Calculated properties

HSE06 gives a neutral V_Nb center in Sr2LaNbN4 (Pmn21) (32-site supercell) a calculated widest gap in the density of states around EF of 1.126 eV, a calculated E_LUMO − E_HOMO of 1.126 eV and a net magnetic moment of the simulation cell (spin only) of 5 Bohr magnetons.
PBEsol gives CdZn4Se2Te3 (Cm) a calculated band gap of 0.80 eV.
r²SCAN predicts that Nb3W2Mo2 (Fmmm) has an electronic density of states near the Fermi level (within about 0.4 eV) of 0.609 states/eV per atom.
PBEsol predicts that the (110) surface of Mn5Fe2Ni3 (P4/mmm) (8.0 Å film) (remark: doubtful) has a mean distance to the closest neighbouring atom of 2.379 Å, a separation of the film's two opposite outermost atomic planes of 6.358 Å and a shortest interatomic distance d_min of 2.276 Å.
PBEsol gives an Au_Cu center in Sc5Fe2Cu (Fmmm) (site fraction 1/4) an energy of substitution of -1.56 eV.
TM predicts that a S_O center in Sc3IrO (Cmcm) (site fraction 1/6) has an electronic density of states near the Fermi level (within about 0.4 eV) of 0.737 states/eV per atom.
SCAN+rVV10 gives CrIr3 (P63/mmc) a cell volume per atom of 13.0 A^3/atom.
r²SCAN predicts that Hf4TeSe3 (C2) has a formation enthalpy of -1.13 eV atom⁻¹.
HSE06 gives a neutral V_Y center (site 2 of 2) in Y2SiMoO8 (C2) (24-site supercell) (remark: doubtful) a calculated widest gap in the density of states around EF of 1.875 eV.
r2SCAN+D3(BJ)-ATM predicts that the RbKSc2As2O (100) surface (I4mm) (film thickness 4.3 Å) has a CBM depth below vacuum of 1.27 eV.
r²SCAN gives As substituting for S (site 2 of 3) in Ag2CdGeS4 (Pmn21) (1 in 16) an energy of substitution of 1.62 eV.
r²SCAN predicts that the NbMo (110) surface (Pm-3m) (film thickness 9.0 Å) has a mean distance to the closest neighbouring atom of 2.724 Å, a separation of the film's two opposite outermost atomic planes of 6.696 Å and a shortest interatomic distance d_min of 2.720 Å.
PBEsol predicts that a neutral S_Cu center in Cu3PS4 (P-43m) (32-site supercell) has an electronic density of states near the Fermi level (within about 0.4 eV) of 0.281 states/eV per atom.
r2SCAN+D4 predicts that the CsAlSe2 (110) surface (Ama2) (film thickness 8.3 Å) has an ionization energy of 5.19 eV.
r²SCAN gives a neutral Zr_Pt center in Zr2PtGa3 (P63/mmc) (36-atom supercell, referenced to the pure elements) a formation energy E_f of 2.30 eV.
PBEsol gives the (110) surface of Pd3AuZn4 (P4/mmm) (8.2 Å film) a work function Φ of 4.71 eV.
PBEsol predicts that LiZn2GaSe4 (I-42m) has a hole effective mass mh* harmonically averaged over directions of 0.340 mₑ, a G_Hill of 22.45 GPa, an E_VRH of 58.89 GPa, an elastic stiffness constant C11 of 70.47 GPa, an elastic stiffness constant C12 of 40.67 GPa and an elastic stiffness constant C13 of 43.58 GPa.
HSE06 predicts that In substituting for Sn in SnGeSi10 (P3m1) (1 in 4) (remark: doubtful) has an energy of substitution of 0.39 eV.
HSE06 gives the Y3Cu2Zn4 (001) surface (C2/m) (film thickness 7.6 Å) a work function Φ of 3.62 eV.
SevenNet-l3i5 (machine-learned potential) predicts that TiZrCoSi2 (F222) has a bulk modulus B0 of 147 GPa.
MACE-MPA-0 (machine-learned potential) predicts that Ba4SrCaO6 (C2/m) has an aggregate shear-wave velocity VS of 2.723 km s⁻¹ and a θD from the mean sound velocity of 333.1 K.
r2SCAN+D3(BJ)-ATM gives the (001) surface of BaTiO3 (C2/m) (12.1 Å film) a CBM depth below vacuum of 2.52 eV. In the lab, BaTiO3 (P4mm) shows an electron affinity of 3.82 eV.
r²SCAN gives HfZr3Ir4Sn4 (Pm) a density ρ of 11.99 g/cc, a mean distance to the closest neighbouring atom of 2.729 Å, a length of lattice vector a of 6.973 Å, a b of 4.279 Å, a c lattice constant of 7.871 Å and a β (conventional cell) of 90.15 deg.
r²SCAN predicts that Os2Sb2TeS (P-1) has an electron band mass of 0.51 mₑ.